silicon dangling bond back-bonded to three silicon atoms near the interface of Al2O3 with Si(001), 0.9 Å into the Si from interface 1, the upper (001) face of Si against Al2O3, total charge +1, reaction: Si-H + H on an anion → bare Si + H2
functional: hybrid DFT (HSE06)
remark: one path at one site in one model; the end was held apart, and is no minimum; this method missed its lab check
energy of reaction (final minus initial state): 2.04 eV

neutral B atom interacting with a neutral Al atom in vacuum, lowest electronic state found, relative to the separate atoms
functional: scalar-relativistic ωB97M-V
remark: not checked against measurements
interaction energy at a separation of 0.07 Å: 8519.5 eV
interaction energy at a separation of 0.1 Å: 5078.7 eV
interaction energy at a separation of 0.125 Å: 3568.8 eV
interaction energy at a separation of 0.15 Å: 2630.4 eV
interaction energy at a separation of 0.2 Å: 1591.6 eV
interaction energy at a separation of 0.25 Å: 1068.1 eV